Within DFT-PBEsol, the (11-20) surface of TaWN2 in P3m1 (4.5 Å film) is found to have a work function Φ of 3.8 eV.